Computed values

Task: estimate the DFT (r2SCAN) result for Pb3MgS4 [Pmn2_1].
Answer: calculated minimum direct band gap 0.882 eV

Task: estimate the DFT (PBEsol) result for InAt [Fm-3m].
Answer: hole effective mass mh* harmonically averaged over directions 0.131 mₑ, GH 7.75 GPa, VRH Young's modulus 20.34 GPa, C11 48.93 GPa and C12 2.64 GPa

Q: What does PET-OMat-S (machine-learned potential) give for TiW2Mo4Al [R-3m] (R-3m order with 50% unlike pairs)?
A: The compression modulus is 217 GPa.

Task: estimate the MACE-MPA-0+D3(BJ) (machine-learned potential) result for K2CaCd2Te4 [C2/m].
Answer: formation energy -0.94 eV per atom

Task: estimate the DFT (r2SCAN) result for Co3Al2 [R-3m] (+1.6% uniaxial strain along [0001]).
Answer: unit-cell parameter a 4.933 Å, c 18.46 Å, mass density 5.908 g/cm³, average distance from each atom to its closest neighbor 2.468 Å, shortest Al nearest-neighbour distance 2.472 Å and distance from Al to its farthest first-shell neighbor 2.617 Å

Task: estimate the r²SCAN+rVV10 result for Ni5SnS2 [I4/mmm].
Answer: mass density 6.947 g/cm³, average distance from each atom to its closest neighbor 2.280 Å, unit-cell parameter a 3.640 Å, c 17.18 Å and average distance from the Sn site to its 12 nearest neighbors 2.606 Å

Q: What does DFT (PBEsol) give for Co2Ag2Ni [I4mm]?
A: The calculated electronic band gap is 0.00 eV.

Q: What does hybrid DFT (HSE06) give for Cu2HgGeSe3Te [Cm] (remark: doubtful)?
A: The calculated minimum direct band gap is 0.451 eV.